PBEsol predicts that B2 CsBr (110) (film 18.0 angstroms in thickness) has an average distance from each atom to its closest neighbor of 3.648 Å, a film thickness measured between the outermost atomic centers of 14.96 Å and a shortest interatomic distance d_min of 3.623 Å.
LDA predicts that the (100) surface of Mg3Zn2O5 (C2/m) (8.6 Å film) has an average distance from each atom to its closest neighbor of 1.963 Å, a film thickness measured between the outermost atomic centers of 7.626 Å and a shortest interatomic distance d_min of 1.852 Å.
PBEsol predicts that the (110) surface of zircon-type LuPO4 (I41/amd) (4.8 Å film) has an average distance from each atom to its closest neighbor of 1.662 Å, a film thickness measured between the outermost atomic centers of 4.251 Å and a shortest interatomic distance d_min of 1.534 Å.
PBEsol predicts that monoclinic ordered ZnS0.6Se0.4 (100) (C2, no. 5) (film 13.0 angstroms in thickness) has an average distance from each atom to its closest neighbor of 2.289 Å, a film thickness measured between the outermost atomic centers of 12.79 Å and a shortest interatomic distance d_min of 2.132 Å.
PBEsol gives orthorhombic ordered Zr0.5Ti0.5Si (010) (Pmc2_1, no. 26) (film 15.4 angstroms in thickness) an average distance from each atom to its closest neighbor of 2.512 Å, a film thickness measured between the outermost atomic centers of 14.37 Å and a shortest interatomic distance d_min of 2.372 Å.
LDA gives tetragonal ordered Zr0.5Ti0.5N (110) (P4/mmm, no. 123) (film 8.8 angstroms in thickness) an average distance from each atom to its closest neighbor of 2.083 Å, a film thickness measured between the outermost atomic centers of 6.675 Å and a shortest interatomic distance d_min of 1.953 Å.
PBE gives monoclinic In2O3 (100) (C2/m, no. 12) (film 6.4 angstroms in thickness) an average distance from each atom to its closest neighbor of 2.092 Å, a film thickness measured between the outermost atomic centers of 4.460 Å and a shortest interatomic distance d_min of 2.071 Å.
r2SCAN predicts that zinc-blende AlP (110) (F-43m, no. 216) (film 15.5 angstroms in thickness) has an average distance from each atom to its closest neighbor of 2.346 Å, a film thickness measured between the outermost atomic centers of 13.88 Å and a shortest interatomic distance d_min of 2.309 Å.